Simulation summary

CaMgY2(110) (space group P4/mmm, no. 123), 10.6 Å thick layer | HSE12s | calculated band gap Eg 0.00 eV
CoCuSnBi(11-20) (space group P3m1, no. 156), 8.1 Å thick layer | BEEF-vdW | calculated band gap Eg 0.00 eV
ThNI (space group P4/nmm) | RS-DDH | calculated band gap Eg 3.85 eV
LaPdGe2 (space group Cmcm, no. 63) | PBEsol | calculated band gap Eg 0.00 eV
NaLi2Rh3S6 (space group R-3) | HSE12s | calculated band gap Eg 2.33 eV
CsPdBr3(110) (space group C2/c, no. 15), 19.0 Å thick layer | HSE06 | calculated band gap Eg 2.34 eV
Sr3Ti2O6(101) (space group I4/mmm, no. 139), 7.6 Å thick layer | PBEsol+DMFT | calculated band gap Eg 0.00 eV
V6Au, (10-10)-oriented film, t_film ≈ 10 Å, surface ∥ parent {541}_cubic | HSE06 | calculated band gap Eg 0.00 eV
LaO, (110) film, about 10 Å thick | PBEsol | calculated band gap Eg 0.00 eV
Sr2TaN3 (space group C2/c), (001) surface, 18.7 Å film | PBEsol | calculated band gap Eg 1.89 eV
ScAgS2 (space group P3m1, no. 156) | r²SCAN | calculated band gap Eg 1.83 eV
Ti4Ru5Ge(101) (space group P4/mmm, no. 123), 9.0 Å thick layer | HISS | calculated band gap Eg 0.00 eV